Relaxed structures from a DFT study of Au on B's site at the As core of the 90° Shockley partial in BAs (F-43m)

They can include metastable forms and reference structures, such as a clean host or a free molecule. Learned potentials proposed many of the starting structures, and made any amorphous part.

Carriers that the clean core traps (288 As and 288 B atoms, charge -2), relaxed in r2SCAN:
576
Lattice="16.5858 -16.6472 0.0114 18.557 16.6472 -0.0169 0 0 13.5337" pbc="T T T"
As 17.335 -14.205 0.031
B 19.244 -13.494 0.029
As 13.287 -11.447 0.018
As 19.156 -11.422 0.02
B 15.239 -10.739 0.021
B 21.071 -10.7 0.013
As 9.278 -8.69 0.015
As 15.203 -8.658 0.016
As 21.041 -8.647 0.01
B 17.161 -7.965 0.015
As 17.179 -5.889 0.015
As 22.986 -5.913 0.002
B 24.93 -5.26 0.018
B 7.256 -5.173 0.011
B 13.261 -5.178 0.01
B 19.14 -5.199 0.012
As 24.956 -3.216 0.018
As 30.645 -3.217 -0.001
As 7.19 -3.08 0.005
As 13.34 -3.09 0.012
As 19.222 -3.126 0.014
B 3.218 -2.43 0.03
B 15.353 -2.416 0.013
B 21.185 -2.439 0.005
As 21.367 -0.365 0.004
As 32.369 -0.374 0.004
As 15.569 -0.341 0.026
B 17.552 0.349 0.01
As 17.788 2.422 0.012
As 29.998 2.366 0.017
As 6.492 2.49 0.009
As 12.062 2.554 0.025
B 25.81 2.979 -0.001
B 19.777 3.116 0.01
B 31.939 3.123 0.014
B 13.998 3.178 0.01
As 25.842 5.108 -0.002
As 14.075 5.229 0.008
As 19.886 5.191 0.009
B 27.835 5.83 -0.001
B 16.018 5.904 0.007
B 21.87 5.872 0.009
As 16.051 7.965 0.006
As 21.903 7.958 0.007
B 12.191 8.644 0.006
B 23.874 8.65 0.007
B 17.993 8.66 0.005
As 12.183 10.684 0.014
As 17.976 10.731 0.004
As 23.858 10.747 0.003
B 14.107 11.38 -0.004
B 19.915 11.431 0.005
As 19.841 13.508 0.008
B 15.947 14.181 0.001
B 26.895 -2.595 0.06
As 3.002 -0.337 0.077
B 1.01 0.354 0.051
B 6.744 0.394 0.081
As 27.114 -0.594 0.252
B 11.601 0.571 0.299
B 9.95 0.566 0.995
As 9.326 2.543 1.528
As 10.303 -3.008 1.592
As 29.437 -0.541 1.559
B 7.363 5.971 1.644
As 14.41 -14.218 1.717
B 16.336 -13.502 1.72
As 16.238 -11.43 1.712
As 22.041 -11.395 1.695
B 12.253 -10.789 1.708
B 18.173 -10.731 1.71
As 12.234 -8.677 1.701
As 18.137 -8.659 1.706
As 23.932 -8.646 1.678
B 8.289 -7.97 1.707
B 14.209 -7.972 1.709
B 20.078 -7.961 1.703
B 25.875 -8.001 1.693
As 25.872 -5.973 1.699
As 14.227 -5.877 1.709
As 20.094 -5.896 1.702
As 8.29 -5.843 1.697
B 27.803 -5.315 1.733
B 16.21 -5.195 1.708
B 22.041 -5.216 1.696
B 10.279 -5.128 1.651
As 4.245 -3.105 1.722
As 16.29 -3.115 1.713
As 22.105 -3.15 1.696
B 29.695 -2.565 1.69
B 24.056 -2.491 1.705
B 6.2 -2.366 1.733
B 12.385 -2.355 1.685
B 18.277 -2.427 1.706
As 18.454 -0.351 1.713
As 24.177 -0.404 1.67
B 20.434 0.338 1.693
B 33.243 0.343 1.704
B 14.69 0.364 1.73
As 26.725 2.293 1.738
As 14.896 2.44 1.705
As 20.727 2.407 1.701
As 3.643 2.455 1.713
B 28.869 2.968 1.699
B 16.858 3.126 1.705
B 22.766 3.076 1.697
B 5.519 3.196 1.692
B 11.176 3.309 1.685
As 28.824 5.107 1.693
As 16.962 5.198 1.7
As 22.85 5.163 1.699
As 11.203 5.312 1.691
B 24.856 5.822 1.703
B 13.141 5.938 1.696
B 18.925 5.891 1.7
As 24.876 7.945 1.696
As 13.158 7.975 1.698
As 18.963 7.967 1.698
B 15.089 8.66 1.697
B 20.923 8.661 1.697
As 15.071 10.715 1.697
As 20.909 10.745 1.698
B 16.994 11.42 1.696
B 22.864 11.454 1.697
As 16.921 13.488 1.694
B 18.832 14.199 1.698
As 18.625 16.291 1.71
As 27.795 -3.287 1.756
As 12.726 -0.283 1.77
B 26.153 0.266 1.827
B 3.971 0.375 1.779
As 6.037 -0.266 1.874
As 9.845 -0.237 3.03
B 9.404 -2.3 3.293
B 30.252 0.297 3.334
B 8.349 3.28 3.251
As 8.33 5.302 3.314
As 17.332 -14.206 3.412
B 19.242 -13.492 3.412
As 13.28 -11.455 3.399
As 19.152 -11.426 3.402
B 15.234 -10.746 3.401
B 21.071 -10.719 3.394
As 9.277 -8.69 3.397
As 15.202 -8.664 3.398
As 21.037 -8.663 3.392
B 11.248 -7.958 3.387
B 17.159 -7.97 3.397
B 22.968 -7.978 3.377
As 17.179 -5.894 3.397
As 22.97 -5.939 3.385
As 11.255 -5.838 3.371
B 24.911 -5.314 3.384
B 13.25 -5.162 3.401
B 19.139 -5.203 3.394
B 7.308 -5.114 3.399
As 24.921 -3.294 3.385
As 30.631 -3.199 3.405
As 13.307 -3.065 3.411
As 19.219 -3.13 3.394
As 7.298 -2.976 3.395
B 3.198 -2.434 3.406
B 15.336 -2.409 3.41
B 21.181 -2.446 3.39
As 21.338 -0.369 3.385
As 32.279 -0.382 3.36
As 2.972 -0.341 3.425
As 15.541 -0.334 3.45
B 23.297 0.291 3.365
B 0.993 0.354 3.407
B 11.788 0.396 3.445
B 17.542 0.351 3.424
As 17.789 2.424 3.4
As 23.704 2.354 3.413
As 29.966 2.371 3.377
As 12.024 2.483 3.374
As 6.47 2.558 3.398
B 25.807 2.997 3.447
B 13.974 3.142 3.393
B 19.78 3.117 3.393
B 31.924 3.112 3.382
As 25.838 5.117 3.418
As 14.062 5.208 3.387
As 19.889 5.194 3.391
B 27.836 5.83 3.391
B 16.01 5.892 3.391
B 21.876 5.878 3.389
B 10.25 5.971 3.376
As 10.251 7.995 3.384
As 16.045 7.958 3.388
As 21.912 7.969 3.387
B 12.194 8.64 3.392
B 17.988 8.656 3.389
B 23.889 8.668 3.386
As 12.186 10.673 3.403
As 17.97 10.728 3.388
As 23.886 10.781 3.384
B 14.099 11.391 3.393
B 19.907 11.427 3.388
As 19.829 13.503 3.387
B 15.935 14.183 3.381
B 26.822 -2.597 3.456
As 26.511 -0.59 3.677
B 6.928 0.563 3.698
B 8.571 0.558 4.405
As 9.188 2.524 4.929
As 10.29 -3.008 5.043
As 24.244 -0.56 4.951
B 7.37 5.957 5.031
As 14.388 -14.223 5.098
B 16.323 -13.511 5.101
As 16.23 -11.436 5.096
As 22.038 -11.387 5.093
B 12.277 -10.756 5.09
B 18.168 -10.737 5.094
As 12.25 -8.66 5.081
As 18.132 -8.665 5.09
As 23.934 -8.65 5.065
B 8.288 -7.973 5.09
B 14.219 -7.963 5.088
B 20.072 -7.971 5.085
B 25.872 -7.985 5.083
As 25.869 -5.956 5.09
As 14.237 -5.875 5.087
As 20.086 -5.909 5.085
As 8.289 -5.849 5.087
B 27.806 -5.306 5.1
B 16.217 -5.194 5.089
B 22.029 -5.238 5.078
B 10.273 -5.129 5.069
As 27.787 -3.276 5.119
As 22.083 -3.186 5.079
As 4.225 -3.124 5.088
As 16.304 -3.117 5.092
B 24.025 -2.576 5.07
B 29.65 -2.5 5.086
B 6.159 -2.37 5.085
B 18.291 -2.426 5.089
B 12.336 -2.349 5.125
As 18.486 -0.351 5.1
As 29.463 -0.408 5.072
B 20.464 0.343 5.086
B 33.203 0.339 5.076
B 3.85 0.371 5.126
As 26.973 2.339 5.124
As 14.88 2.44 5.095
As 20.725 2.414 5.088
As 3.639 2.46 5.093
B 16.854 3.122 5.089
B 22.745 3.091 5.086
B 28.947 3.075 5.091
B 5.522 3.215 5.094
B 11.127 3.18 5.061
As 11.174 5.239 5.063
As 16.96 5.197 5.084
As 22.845 5.175 5.084
As 28.875 5.163 5.081
B 13.121 5.9 5.077
B 18.925 5.887 5.083
B 24.844 5.852 5.089
As 13.147 7.948 5.079
As 18.962 7.963 5.081
As 24.87 7.959 5.081
B 15.082 8.645 5.079
B 20.922 8.655 5.08
As 15.069 10.703 5.079
As 20.905 10.737 5.078
B 16.99 11.421 5.078
B 22.857 11.441 5.076
As 16.917 13.494 5.078
B 18.834 14.2 5.079
As 18.622 16.291 5.079
As 5.801 -0.287 5.176
As 12.493 -0.259 5.247
B 27.493 0.294 5.201
B 14.571 0.371 5.154
As 8.676 -0.266 6.409
B 9.135 -2.33 6.667
As 21.425 -0.373 6.745
B 23.463 0.297 6.734
As 23.745 2.364 6.748
B 8.346 3.26 6.663
As 8.321 5.287 6.718
As 17.331 -14.206 6.795
B 19.241 -13.496 6.794
As 13.283 -11.45 6.787
As 19.153 -11.424 6.786
B 15.236 -10.742 6.788
B 21.069 -10.703 6.78
As 9.281 -8.686 6.784
As 15.203 -8.659 6.783
As 21.039 -8.65 6.777
B 11.254 -7.967 6.77
B 17.161 -7.966 6.783
B 22.973 -7.965 6.76
As 11.27 -5.859 6.753
As 17.181 -5.889 6.783
As 22.982 -5.92 6.771
B 24.922 -5.269 6.781
B 7.256 -5.173 6.778
B 13.263 -5.177 6.778
B 19.144 -5.2 6.78
As 24.954 -3.228 6.784
As 30.63 -3.202 6.771
As 7.19 -3.08 6.772
As 13.342 -3.089 6.78
As 19.229 -3.125 6.782
B 26.882 -2.601 6.817
B 3.216 -2.43 6.794
B 15.356 -2.415 6.782
B 21.201 -2.444 6.775
As 32.314 -0.375 6.786
As 2.995 -0.338 6.836
As 15.573 -0.341 6.797
B 17.56 0.349 6.784
B 30.342 0.288 6.79
B 0.997 0.353 6.806
B 6.744 0.394 6.847
As 17.791 2.422 6.782
As 29.983 2.362 6.789
As 6.492 2.489 6.776
As 12.061 2.555 6.793
B 25.82 3.013 6.771
B 19.782 3.114 6.781
B 31.928 3.118 6.782
B 13.997 3.179 6.779
As 25.845 5.127 6.768
As 14.074 5.229 6.775
As 19.888 5.19 6.777
B 27.839 5.836 6.771
B 16.017 5.906 6.774
B 21.872 5.871 6.778
B 10.247 5.952 6.752
As 10.249 7.984 6.759
As 16.05 7.967 6.772
As 21.904 7.958 6.774
B 12.193 8.634 6.768
B 17.992 8.662 6.771
B 23.874 8.651 6.775
As 12.184 10.667 6.774
As 17.974 10.734 6.77
As 23.859 10.748 6.77
B 14.098 11.388 6.763
B 19.913 11.433 6.77
As 19.838 13.509 6.772
B 15.935 14.185 6.768
As 27.091 -0.591 6.962
B 11.6 0.571 7.067
B 9.949 0.566 7.762
As 9.325 2.543 8.295
As 23.931 -8.643 8.447
B 10.28 -5.127 8.418
As 10.303 -3.008 8.359
B 7.362 5.973 8.412
As 14.412 -14.218 8.482
B 16.336 -13.501 8.484
As 16.239 -11.429 8.479
As 22.041 -11.394 8.462
B 12.255 -10.788 8.477
B 18.174 -10.729 8.477
As 12.236 -8.676 8.468
As 18.14 -8.657 8.473
B 8.29 -7.969 8.476
B 14.211 -7.97 8.476
B 20.081 -7.957 8.47
B 25.871 -7.994 8.463
As 25.87 -5.964 8.471
As 14.23 -5.876 8.476
As 20.101 -5.892 8.472
As 8.29 -5.843 8.465
B 27.809 -5.338 8.483
B 16.214 -5.193 8.476
B 22.05 -5.208 8.465
As 27.81 -3.327 8.495
As 4.244 -3.104 8.487
As 16.298 -3.113 8.481
As 22.125 -3.141 8.471
B 29.693 -2.563 8.478
B 24.08 -2.48 8.474
B 6.2 -2.366 8.499
B 12.385 -2.354 8.453
B 18.289 -2.426 8.476
As 29.428 -0.533 8.488
As 18.49 -0.352 8.474
As 24.259 -0.404 8.481
As 12.726 -0.283 8.537
B 20.499 0.336 8.465
B 26.2 0.277 8.533
B 33.249 0.344 8.464
B 3.969 0.376 8.54
B 14.69 0.365 8.497
As 26.736 2.303 8.491
As 14.896 2.441 8.472
As 20.746 2.406 8.466
As 3.642 2.455 8.478
B 28.871 2.965 8.472
B 16.859 3.126 8.472
B 22.783 3.068 8.469
B 5.518 3.197 8.458
B 11.175 3.309 8.453
As 28.828 5.106 8.465
As 16.962 5.199 8.466
As 22.858 5.159 8.466
As 11.202 5.313 8.46
B 24.86 5.827 8.475
B 13.141 5.938 8.463
B 18.925 5.891 8.466
As 24.877 7.948 8.466
As 13.158 7.974 8.465
As 18.963 7.967 8.464
B 15.089 8.662 8.462
B 20.923 8.662 8.464
As 15.07 10.717 8.462
As 20.909 10.745 8.464
B 16.993 11.423 8.461
B 22.863 11.455 8.463
As 16.919 13.491 8.459
B 18.831 14.201 8.461
As 18.627 16.293 8.466
As 6.036 -0.266 8.638
As 9.844 -0.237 9.797
B 8.349 3.281 10.018
B 22.976 -7.961 10.145
As 11.256 -5.838 10.138
B 9.404 -2.299 10.06
As 27.122 -0.587 10.123
B 30.387 0.294 10.129
As 29.99 2.363 10.149
As 12.024 2.483 10.14
As 8.33 5.304 10.081
B 10.25 5.975 10.143
As 17.336 -14.203 10.177
B 19.245 -13.488 10.178
As 13.287 -11.452 10.167
As 19.155 -11.421 10.168
B 15.239 -10.742 10.168
B 21.075 -10.712 10.161
As 9.279 -8.69 10.165
As 15.206 -8.66 10.165
As 21.044 -8.653 10.16
B 11.248 -7.957 10.155
B 17.163 -7.966 10.165
As 17.185 -5.89 10.164
As 22.987 -5.914 10.157
B 24.928 -5.26 10.158
B 13.251 -5.161 10.168
B 19.146 -5.196 10.163
B 7.308 -5.113 10.166
As 24.961 -3.217 10.172
As 30.645 -3.204 10.174
As 13.308 -3.065 10.177
As 19.235 -3.124 10.164
As 7.297 -2.975 10.162
B 26.893 -2.595 10.181
B 3.199 -2.433 10.171
B 15.338 -2.408 10.175
B 21.201 -2.437 10.165
As 21.403 -0.365 10.169
As 32.351 -0.37 10.154
As 2.976 -0.34 10.187
As 15.549 -0.334 10.21
B 23.382 0.282 10.201
B 1.002 0.356 10.167
B 11.787 0.396 10.212
B 17.556 0.351 10.182
As 23.726 2.348 10.187
As 17.794 2.424 10.163
As 6.469 2.559 10.164
B 25.814 2.989 10.209
B 13.973 3.143 10.16
B 19.787 3.114 10.157
B 31.935 3.118 10.15
As 25.845 5.112 10.185
As 14.062 5.21 10.155
As 19.892 5.193 10.155
B 27.838 5.83 10.16
B 16.01 5.893 10.156
B 21.878 5.876 10.155
As 10.251 8 10.152
As 16.045 7.958 10.154
As 21.913 7.968 10.153
B 12.196 8.643 10.16
B 17.988 8.656 10.155
B 23.89 8.669 10.154
As 12.189 10.675 10.168
As 17.971 10.728 10.153
As 23.886 10.781 10.151
B 14.106 11.388 10.162
B 19.908 11.428 10.153
As 19.83 13.503 10.152
B 15.948 14.186 10.153
B 6.926 0.564 10.464
B 8.569 0.559 11.172
As 9.188 2.524 11.695
As 12.25 -8.661 11.847
As 23.938 -8.643 11.831
B 25.874 -7.973 11.849
B 22.036 -5.219 11.849
B 10.273 -5.129 11.835
As 10.29 -3.008 11.81
As 29.555 -0.4 11.842
B 20.462 0.342 11.848
B 33.273 0.344 11.85
B 11.126 3.18 11.827
As 11.175 5.239 11.829
As 16.96 5.196 11.849
As 28.877 5.156 11.847
B 13.12 5.903 11.846
B 18.925 5.887 11.848
B 7.371 5.962 11.798
As 13.146 7.953 11.849
As 18.963 7.963 11.846
As 24.871 7.955 11.848
B 15.085 8.641 11.846
B 20.922 8.655 11.846
As 15.074 10.696 11.845
As 20.905 10.737 11.844
B 16.995 11.418 11.846
B 22.856 11.442 11.843
As 16.928 13.49 11.844
B 18.843 14.2 11.848
As 14.405 -14.221 11.866
B 16.333 -13.505 11.869
As 16.237 -11.432 11.863
As 22.039 -11.384 11.86
B 12.279 -10.757 11.857
B 18.172 -10.732 11.861
As 18.136 -8.66 11.857
B 8.287 -7.974 11.856
B 14.219 -7.962 11.855
B 20.076 -7.963 11.852
As 14.237 -5.875 11.853
As 20.094 -5.901 11.854
As 25.875 -5.939 11.855
As 8.289 -5.85 11.853
B 27.813 -5.293 11.869
B 16.217 -5.194 11.855
As 27.808 -3.259 11.879
As 22.112 -3.163 11.855
As 4.225 -3.123 11.855
As 16.304 -3.117 11.856
B 24.045 -2.496 11.86
B 29.68 -2.501 11.856
B 6.158 -2.37 11.852
B 18.29 -2.425 11.853
B 12.336 -2.349 11.89
As 24.355 -0.474 11.87
As 18.488 -0.35 11.859
As 5.8 -0.286 11.943
B 27.548 0.27 11.927
B 3.849 0.372 11.894
B 14.573 0.371 11.915
As 26.98 2.307 11.878
As 14.881 2.44 11.86
As 20.727 2.413 11.852
As 3.639 2.462 11.86
B 16.855 3.121 11.852
B 22.747 3.091 11.852
B 28.951 3.065 11.853
B 5.522 3.217 11.861
As 22.845 5.172 11.85
B 24.845 5.845 11.855
As 18.659 16.296 11.854
As 12.494 -0.259 12.011
As 8.676 -0.266 13.176
B 9.135 -2.33 13.434
B 8.346 3.26 13.429
B 11.252 -7.97 13.536
B 22.976 -7.96 13.527
As 11.269 -5.86 13.519
B 23.342 0.283 13.488
B 30.427 0.298 13.526
As 23.713 2.347 13.523
As 8.322 5.288 13.484
B 10.249 5.953 13.517
As 10.251 7.985 13.522
